CrAuSe4 in P2/m, Ta on the Cr site, site fraction 1/4; PBEsol+DMFT; max. long-lived d moment (PM state): 3.236 μB; largest equal-time local magnetic moment of any d shell: 3.455 μB
ordered K0.2Na0.8I in Immm, neutral K on the Na site (site 1 of 2), 30-atom simulation cell, with respect to the elemental phases; PET-OMat-S (machine-learned potential); formation energy: -0.33 eV
Ca3InO in Pm-3m, neutral O-site vacancy, 35-atom simulation cell, with respect to the elemental phases; MACE-MPA-0 (machine-learned potential); formation energy: 6.28 eV
AgAuCuSn in P21/m; DFT (PBEsol); mean density of states in a window of roughly ±0.2 eV centred on EF: 0.284 states/eV per atom; Voigt–Reuss–Hill shear modulus: 21.71 GPa; modulus of elasticity (Hill average): 61.05 GPa; ν (Hill average): 0.406; polycrystalline P-wave velocity: 3.396 km/s; polycrystalline transverse sound velocity: 1.352 km/s
ordered Rh2ZnSn0.5Si0.5 in P4/mmm; r2SCAN+SOC; mean density of states in a window of roughly ±0.4 eV centred on EF: 0.309 states/eV per atom
LaYInGa in F-43m, (110) surface, 7.9 Å film; DFT (PBEsol); surface energy γ: 1.03 J/m²
YRhAl5 in P4/mmm, Cd on the Al site (12-fold site), 5% Cd-doped; r2SCAN+SOC; mean density of states in a window of roughly ±0.4 eV centred on EF: 0.250 states/eV per atom
Zr6CuBi2 in P-62m, Pb on the Bi site, 25% Pb-doped; HSE06 hybrid DFT; mean density of states in a window of roughly ±0.4 eV centred on EF: 0.609 states/eV per atom
BaCu2P2 in P4/nmm, neutral Ba vacancy, 30-atom cell; HSE06 hybrid DFT; mean density of states in a window of roughly ±0.4 eV centred on EF: 0.350 states/eV per atom
MgGa5O8 in F-43m; HSE06 hybrid DFT; theoretical bandgap energy: 0.00 eV
CrFe4Ir in F-43m, Pt substituting for Ir, 1 in 4; DFT (PBEsol) (remark: doubtful); substitution energy: -0.22 eV
Sc2Pd2Ag in P4/mbm, Fe on the Pd site, site fraction 1/12; r2SCAN meta-GGA; mean density of states in a window of roughly ±0.4 eV centred on EF: 0.634 states/eV per atom